{"formula": "diamond cubic Si", "sg": "Fd-3m", "case": "(Ag(Si)–H(i)) defect complex, charge +1, spin 1/2, about C1 symmetry, nucleus: Si with 4 Si at 2.35 to 2.36 Å, 3.75 Å from the atom with the most spin", "xc": "DD-PBE0 on HSE06 geometries", "remark": "the isotropic part lacks core polarization", "isotropic ²⁹Si hyperfine coupling a [MHz]": -17.6, "axial ²⁹Si hyperfine coupling b (A∥ = a + 2b) [MHz]": -4.86}